Computed values

Within r²SCAN, In2GaAlP4 in Amm2, No. 38 is found to have an a-axis lattice constant of 4.011 angstrom, a b-axis lattice constant of 8.019 angstrom and a unit-cell edge length c of 11.41 angstrom.

Within HSE, the (10-11) surface of Pd2AgSn4 in R-3m (11.2 Å film) (remark: doubtful: it includes the strain energy of another functional's geometry) is found to have an E_surf of 0.67 J/m2.

Within GGA-PBEsol, Ba6Mg2In in Fmmm is found to have a mean atomic volume of 45.4 Å³ per atom.

Within MS-PBEl, Ga substituting for W in HfWSi in Pnma (1 in 8) (remark: doubtful: it includes the strain energy of another functional's geometry) is found to have a substitutional energy of 1.01 eV.

A slab model of the (100) surface of Sc2Al3Ge2 (about 10 Å thick (on the ordered crystal's own axes), with In for the outermost Al) was studied in r²SCAN, where its electron work function equals 4.13 eV.

ScTe2 in C2/m, No. 12 was studied in HSEsol, where its average DOS within approximately ±0.4 eV of the Fermi level equals 0.269 states/eV per atom.

Within HSE, the Sc_Ta defect in Ta3Al2C in P4132, No. 213 (1 in 12) is found to have a substitutional energy of 0.26 eV.

Within PET-MAD-S 1.6 (machine-learned potential), FrAt in Pm-3m, No. 221 is found to have a longitudinal wave velocity of the polycrystalline aggregate of 1.418 km/s, a polycrystalline transverse sound velocity of 0.897 km/s and a Debye temperature derived from elastic moduli of 75.01 K.

Within MS1, the Ru_Fe defect in Y2NbFeSi2 in P-4m2, No. 115 (1 in 4) (remark: doubtful: it includes the strain energy of another functional's geometry) is found to have a substitutional energy of -0.44 eV.

Within GGA-PBEsol, a slab model of the (001) surface of CsAuTe (about 14 Å thick, with K for the outermost Cs) is found to have a valence band maximum below the vacuum level of 3.96 eV.

The N_C defect (site 2 of 2) in Si8C7Ge in F-43m, No. 216 (1 in 28) was studied in HSE, where its calculated HOMO-LUMO energy gap ΔEHL equals 0.000 eV.

Within GGA-PBEsol, the Cd_In defect (site 1 of 4) in In4NPAs2 in Pm, No. 6 (1 in 16) is found to have a substitutional energy of 0.78 eV.

Within GGA-PBEsol, the Vac_P× defect (site 6 of 6) in In7P6Sb in P1, No. 1 (28-atom cell, from the pure elements) is found to have an E_f of 2.47 eV.

The (11-20) facet of Sc2C in P-3m1, No. 164 (6.6 Å film) was studied in HSE, where its electron work function equals 2.96 eV.

ZrPt2Se4Te2 in P3m1 was studied in r2SCAN+D3(BJ), where its a-axis lattice constant equals 3.820 angstrom and its unit-cell edge length c equals 16.97 angstrom.

The (0001) facet of Au2In3 in P63/mmc, No. 194 (6.6 Å film) was studied in vdW-DF, where its average DOS within approximately ±0.2 eV of the Fermi level equals 0.375 states/eV per atom.